Computed values

r²SCAN+rVV10 run on PdCs2At2Cl4 (space group I4/mmm) finished: formation energy = -1.34 eV per atom
r²SCAN+rVV10 run on C8H4N8 (space group P21) finished: formation energy = 0.28 eV per atom
r²SCAN+rVV10 run on SnY6Ge2Se3 (space group C2/m) finished: formation energy = -1.58 eV per atom
r²SCAN+rVV10 run on InRbCs2O3 (space group C2/m) finished: formation energy = -1.59 eV per atom
DFT-r2SCAN run on InCoHf3 (space group P21/m) finished: formation energy = -0.19 eV per atom
r²SCAN+U run on TiMnMg14O16 (space group Pmmm) finished: formation energy = -2.92 eV per atom
DFT-r2SCAN run on YC2O6 (space group I-42d) finished: formation energy = -1.99 eV per atom
DFT-r2SCAN run on In6La2Ba (space group P6/mmm) finished: formation energy = -0.60 eV per atom